Crystal; Case; Method; Remark; Result
Al2O3; As migration by the interstitial mechanism, corundum, charge -1; CCSD(T) embedded in RPA+; this method missed its lab check; barrier to long-range migration in 3D 1.39 eV
4H-SiC; carbon-vacancy-assisted migration of carbon-site boron, 1+ charge state; DFT-HSE06; -; "2D migration barrier in the (0 0 1) plane 5.26 eV; energy of the highest-lying transition state in which the impurity atom moves 4.05 eV"
rutile TiO2; silver interstitial migration, 1+ charge state; DFT-HSE06; this method missed its lab check; [0 0 1] migration barrier 0.58 eV
monoclinic HfO2; tin interstitial migration, 4+ charge state; DFT-r2SCAN; -; "2D migration barrier in the (-1 0 2) plane 2.44 eV; three-dimensional diffusion barrier (upper limit) 2.63 eV"